Simulation summary

Ni in fcc Ag: grain-boundary diffusion, Σ9 (221)[1-10] symmetric tilt; DFT-r2SCAN (remark: this method missed its lab check); energy of the substitutional Ni above the most stable state of Ni there: 0.00 eV; energy of the Ni interstitial or interstitialcy above the most stable state of Ni there: 0.18 eV
a-InGaZnO$_4$ cooled at a rate of 270 × 10¹² K/s, Zn atom (bonded to 4 O; 3.88 Å from the defect) at interstitial H (charge -1; as a hydroxyl; nearest metals Ga at 2.3 Å, Ga at 2.6 Å, In at 2.9 Å, Ga at 2.9 Å and Zn at 3.0 Å); DFT-r2SCAN (remark: not checked against measurements; a learned potential made the glass; metals trap two of the electrons, and in HSE06 such forms are almost never as stable as charge +1; includes a lasting rearrangement of the glass; without the cell's charged background, about 0.2 eV higher per unit of positive charge; with the core hole its sign may differ); initial-state Zn 1s binding-energy shift (relative to its element's mean in the defect-free film): 0.36 eV; initial-state Zn 1s binding-energy shift (relative to the same atom without the defect): 0.03 eV
a-HfO$_2$, one H2 molecule, most favorable site in one cell, center to nearest glass atom 1.44 Å before insertion, shortest contact after insertion 1.88 Å for H–O; PBE0-D3(BJ) on r2SCAN+rVV10 geometries (remark: not checked against measurements; a learned potential made the glass; bonds of the glass change; for the intact gas, which may also react with the glass); solution energy (from the free gas, negative if bound): 0.36 eV
one adsorbed Cu atom at a B-type step (triangular microfacet) of Cu(111) with an alternating Cu–Ni step edge; transition-state theory on PBEsol with r2SCAN+rVV10's prefactor (remark: the same calculation in r2SCAN+rVV10 missed its lab check on barriers; the added element's arrangement is assumed); rate per path of descending the step by a hop (25 °C): 7300 s⁻¹; rate per path of descending the step by a hop (100 °C): 360000 s⁻¹; rate per path of descending the step by a hop (250 °C): 3.1e+07 s⁻¹; rate per path of descending the step by a hop (400 °C): 3.7e+08 s⁻¹
clean Si(001)-(2×1) with a single subsurface As dopant atom just under the site, reaction PH3(g) → PH2* + H* (dissociative adsorption) at the two atoms of one dimer (bare Si and bare Si), surface supercell of 2.36 nm²; transition-state theory on rev-vdW-DF2//r2SCAN+rVV10 (remark: r2SCAN+rVV10 missed its lab check on barriers); log10 of the rate of crossing the barrier in s⁻¹ (from the gas at 1 Torr, per free site, 400 °C): 4.4; log10 of the rate of crossing the barrier in s⁻¹ (from the gas at 1 Torr, per free site, 600 °C): 3.9; log10 of the rate of crossing the barrier in s⁻¹ (from the gas at 1 Torr, per free site, 800 °C): 3.7; log10 of the rate of crossing the barrier in s⁻¹ (from the gas at 1 Torr, per free site, 1000 °C): 3.5; log10 of the rate constant of crossing the barrier in s⁻¹ (from the adsorbed state, 400 °C): 7.4; log10 of the rate constant of crossing the barrier in s⁻¹ (from the adsorbed state, 600 °C): 8.6
amorphous ZrO$_2$ film on amorphous Al$_2$O$_3$, Zr atom (bonded to 6 O at 2.00 to 2.73 Å; 2.0 Å from the defect's centre; 0.5 Å into the amorphous ZrO2 from the interface) at an O vacancy (charge 0; 0.6 Å into the amorphous ZrO2 from the interface) in a stack; HSE06 ΔSCF (remark: atoms' shifts narrowly missed their lab check; one small model of the interface); core-level Zr 3d binding-energy shift (relative to the same atom without the defect): -1.05 eV
C (space group Fd-3m), cleavage on the (110) plane, cut between atomic planes 1.26 Å apart; DFT-r2SCAN (remark: on a k-mesh that may miss the band edges); calculated band gap (at a rigid opening of 0.15 Å): 4.22 eV; calculated band gap (at a rigid opening of 0.3 Å): 3.74 eV; calculated band gap (at a rigid opening of 0.45 Å): 2.73 eV; calculated band gap (at a rigid opening of 0.53 Å): 2.20 eV; calculated band gap (at a rigid opening of 0.6 Å): 1.74 eV; calculated band gap (at a rigid opening of 0.8 Å): 0.54 eV
β-Si$_3$N$_4$(0001) surface with 6.0 NH$_2$ and 6.0 NH groups per nm², surface N atom (bonded to 2 H and Si, and to Al of the adsorbate; donating an H bond to N; 0.1 Å above the adsorbate-free surface's top heavy atom) beside intact adsorbed Al(NMe2)3, adsorbed at a surface density of 0.67 × 10¹⁴ per cm²; PBEsol ΔSCF on r2SCAN+rVV10 geometries (remark: its lab check passed, but had no case like this); core-level N 1s binding energy (from the vacuum level of the adsorbate-free surface, calibrated to one measured line): 402.87 eV; core-level N 1s binding-energy shift (relative to the substrate's own line): 2.32 eV
(Be, Ta) co-doped anatase TiO$_2$ (1 Be_Ti + 2 Ta_Ti in 16 f.u.), lowest-energy config. found, stress = 0, SG P1, ideal anatase axes, a ≤ b, single domain, const. strain, T = 0 K; DFT (LDA) (remark: the same calculation in r2SCAN+rVV10 missed its lab check; the cell is polar, so this may be a frozen ferroelectric's response); permittivity between fields of ±1 MV/cm (along a): 53.2; polarization induced by 1 MV/cm (along a, in the stiffer sense): 4.62 μC/cm²; energy density stored at 1 MV/cm (along a, in the stiffer sense): 2.30 J/cm³; polarization induced by 1 MV/cm (along a, in the softer sense): 4.63 μC/cm²; energy density stored at 1 MV/cm (along a, in the softer sense): 2.30 J/cm³
zinc-blende AlAs (space group F-43m), C$_{\mathrm{As}}$-H$_{\mathrm{i}}$ associate, lowest-energy configuration for each charge state; DFT-HSE06 (remark: not checked against measurements); change in formation energy at a hydrostatic volume change of -1.5% (charge 0): -100 meV; change in formation energy at a hydrostatic volume change of +1.5% (charge 0): 93 meV; change in formation energy at -2% biaxial strain in the (001) plane in the most favourable orientation (charge 0): -153 meV; change in formation energy at +2% biaxial strain in the (001) plane in the most favourable orientation (charge 0): 119 meV; change in formation energy at -1% strain under uniaxial stress along [110] in the most favourable orientation (charge 0): -58 meV; change in formation energy at +1% strain under uniaxial stress along [110] in the most favourable orientation (charge 0): 4 meV
aqueous cleavage of the Si-C bond of SiF-CH2 at a corner of the cage Si4(CH2)6, whose other corners bear H (a cluster model of SiC) by HF, with 3 extra explicit water molecules and 1 M etchant, via an associative route; r2SCAN-D4/SMD//B3LYP-D4 (remark: this method missed its lab check; in ωB97M-V/SMD it lies below a neighboring minimum, so is no barrier from that side; a structure keeps a stray imaginary mode); Gibbs energy of the first transition state relative to the separated reactants (Si-F forms and 2 H transfers, 25 °C): 124.9 kJ/mol
face-centered cubic Co, Ir$_{\mathrm{Co}}$; RPBE; local moment on the solute: 0.6 μB; change in the total moment from the defect: -1.4 μB
the gas-phase dissociative electron attachment e⁻ + BCl(NMe2)2 → B(NMe2)2 + Cl⁻; r2SCAN-D4//ωB97X-D3(BJ) (remark: not checked against measurements); thermochemical threshold energy at 0 K: 1.50 eV
3-cation-layer free-standing (11-20) slab of hexagonal wurtzite AlN (P63mc), nothing adsorbed on either face; HSE06 on r2SCAN+rVV10 geometries (remark: this method missed its lab check; the k-mesh can miss a band edge); ionisation energy (from the bulk band edge, mean of both faces): 6.41 eV
α-quartz SiO$_2$, N$_{\mathrm{O}}$-F$_{\mathrm{i}}$ associate, charge -1, C1 symmetry, local vibrational mode: the only one, an asymmetric Si-N-Si stretch, in a phonon gap; HSE06 at r2SCAN's lattice (remark: its lab check passed, but had no case like this); harmonic wavenumber: 1034 cm-1
one Al atom on free-standing graphene with a single C vacancy, at 4% biaxial tension; HSE06+rVV10 on r2SCAN+rVV10 geometries (remark: the same calculation in r2SCAN+rVV10 missed its lab check); binding energy (at its deepest site, against the free atom, positive if bound): 7.47 eV; energy relative to the free atom (at the transition state for passing through): -7.47 eV; energy relative to an adatom on the pristine sheet (at its deepest site): -6.01 eV; energy relative to an adatom on the pristine sheet (at the transition state for passing through): -6.01 eV
HBr on 4H-polytype SiC(0001) whose top Si atoms each carry one H, associative (non-dissociative) adsorption at 1.02 nm⁻²; r2SCAN+rVV10; net Bader charge on the adsorbate: -0.02 e; vacuum level shift on adsorption: 0.31 eV
aqueous cleavage of the Si-Si bond of Si(SiH3)(CH3)(OH)-SiH3 (a cluster model of silicon with carbon) by OH⁻, with 3 extra explicit water molecules and 1 M etchant, via an associative route; ωB97M-V/SMD//B3LYP-D4 (remark: this method missed its lab check; the change with temperature is unreliable; B3LYP-D4 and ωB97M-V disagree, so the saddle may be misplaced); Gibbs energy barrier at 80 °C (largest rise from the reactants or any minimum reached first): 53.7 kJ/mol; log10 of the Eyring rate per bond in s⁻¹ (80 °C, 1 mol/L of etchant): 4.9
dissociation of adsorbed SiF$_3$CH$_3$ into adsorbed SiF$_2$CH$_3$ and adsorbed F on the Ru/Si-terminated (110) surface of CsCl-type RuSi; r2SCAN+rVV10//rev-vdW-DF2 (remark: the same calculation in rev-vdW-DF2 missed its lab check); activation barrier from the adsorbed reactant: 1.18 eV; energy of the transition state relative to the gas-phase reactant: 0.83 eV
gas-phase dissociative electron attachment e⁻ + ZnMe(SiH3) → Zn(SiH3) + CH3⁻; r2SCAN-D4//ωB97X-D3(BJ) (remark: not checked against measurements); thermochemical threshold energy at 0 K: 2.95 eV
amorphous oxide of Ga and Zn in the atomic ratio 1:1, O atom (bonded to 1 Ga and 3 Zn; 2.97 Å from the defect) at an O vacancy holding one H (charge +1; as H on metal; the missing O was bonded to 1 Ga and 3 Zn; nearest metals Zn at 1.7 Å, Zn at 1.8 Å, Zn at 2.6 Å, Ga at 3.2 Å and Ga at 3.2 Å); LAK on r2SCAN geometries (remark: such values missed their lab check; a learned potential made the glass; includes a lasting rearrangement of the glass); quadrupole coupling C_Q of ¹⁷O: 1.65 MHz
MoO$_2$Br$_2$* → MoO$_2$Br* + Br* on the Mo/N-terminated β-Mo$_2$N(001) surface; rev-vdW-DF2 (remark: this method missed its lab check; it probably has a faster way to split); activation barrier from the adsorbed reactant: 0.18 eV; energy of the transition state relative to the gas-phase reactant: -5.33 eV
amorphous oxide of In and Zn in the atomic ratio 1:3, O atom (bonded to 2 In and 2 Zn; 1.91 Å from the defect) at an O vacancy (charge +2; the missing O was bonded to 3 In and 1 Zn; nearest metals Zn at 1.7 Å, In at 2.6 Å, In at 2.7 Å, In at 2.8 Å and Zn at 3.2 Å); DFT-r2SCAN (remark: such values missed their lab check; a learned potential made the glass; includes a lasting rearrangement of the glass); quadrupole coupling C_Q of ¹⁷O: 3.64 MHz; field-gradient asymmetry η: 0.87
bare Mo(110), reaction MoO2Cl2 → MoOCl2* + O* at a full inhibitor layer of hexafluoroacetylacetone (enol) (bound by Hhfac → C5HO2F6* + ½ H2; 2.6 per nm²), 1.54 nm² cell; optB88-vdW//r2SCAN+rVV10 (remark: not checked against measurements; other bonds change too; the inhibitors move aside, over an unknown barrier; the top may be a constrained point on the way into the layer); transition-state energy (relative to the separated reactants): 0.68 eV; shift of the transition-state energy by the inhibitor (inhibited less uninhibited surface, each at its best site): 5.30 eV
O vacancy near the interface of amorphous SiO$_2$ on monolayer MoS$_2$, 2.7 Å from interface 1 on the amorphous SiO$_2$ side, site bound to 2 Si, Fermi energy at the valence band edge of the MoS$_2$ monolayer, chemical potential from molecular O$_2$; HISS (remark: one site in one model; not checked against measurements); formation energy (charge +1): 6.14 eV; formation energy (charge 0): 5.89 eV
Si-I, B$_{\mathrm{Si}}$-Li$_{\mathrm{i}}$ associate, charge 0, atom: Si with 1 B at 2.13 Å, 3 Si at 2.37 to 2.44 Å and 1 Li at 2.55 Å, 2.1 Å from the defect; HSE06 ΔSCF on r2SCAN geometries (remark: such values missed their lab check; one k-point can split like atoms by about 0.3 eV; the frozen core may make Si's shifts 10 to 20% too large); core-level Si 2p binding-energy shift (relative to the perfect crystal): 0.12 eV
oxygen-deficient Al-doped rutile TiO$_2$ (2 Ti-site Al and 1 O vacancy in 8 f.u.), lowest-energy config. found, (110) film strained to match IrO$_2$, s.g. Cm; DFT (LDA) (remark: not checked against measurements); strain energy relative to the stress-free cell: 131.4 meV per formula unit; mean in-plane stress (positive if tensile): 9.9 GPa; strain imposed on the film's plane through the basal lattice constant (positive if tensile): -1.42 %; strain imposed on the film's plane through lattice constant c (positive if tensile): 7.26 %
interstitial F atom in a stack of amorphous HfO$_2$ between two W(110) electrodes, with 6.2 excess O atoms per nm², d = 2.2 Å from the electrode's outermost plane, interface 1, 8.8×10¹³ cm^-2; DFT-PBEsol (remark: one site in one model; only its sign was checked against measurements); shift of the electron barrier (positive if the effective work function rises): 0.01 eV
O-vacancy defect near the SiO$_2$/Si(001) interface, structure 3, site in the amorphous SiO$_2$ film, 5.6 Å off interface 1, CN = 2 (Si); TASK (remark: one site in one model; not converged with the cell's size; the same calculation in HSE06 missed its lab check); effective correlation energy U (charge +1): -2.22 eV
SiGe (space group F-43m) doped with 3.7×10²⁰ cm⁻³ N occupying 1.56% of the Si sublattice, ordered alloy, periodically repeated neutral dopants, lattice constants fixed at the undoped r2SCAN values, no SOC; LAK on r2SCAN geometries (remark: not checked against measurements); calculated change in the band gap on doping (between the host-like band edges): 0.044 eV
O adatom on Ru(0001) precovered with 3.9 O atoms per nm², A = 1.02 nm²; rev-vdW-DF2 (remark: this method missed its lab check on clean surfaces); formation energy (against H2O(g) and H2(g)): -0.09 eV; change in adsorption energy from the clean surface (positive if weaker): 0.54 eV
SiH$_3$Cl(ads) → SiH$_3$(ads) + Cl(ads) on tetragonal MoSi$_2$(112) (Si termination, Si precoverage 16.9 nm⁻²), A = 1.24 nm²; harmonic transition-state theory on optB88-vdW//rev-vdW-DF2 (remark: the same calculation in rev-vdW-DF2 missed its lab check on clean surfaces' barriers; the surface itself rearranges; the layer rearranges into a lower form than its reference; the layer has a lower arrangement that the search missed; counts from the reactant's rearranged layer); log10 of the forward rate constant in s⁻¹ (200 °C): 4.8; log10 of the forward rate constant in s⁻¹ (300 °C): 6.0; log10 of the forward rate constant in s⁻¹ (400 °C): 6.8; log10 of the backward rate constant in s⁻¹ (300 °C, per site at unit coverages): -5.7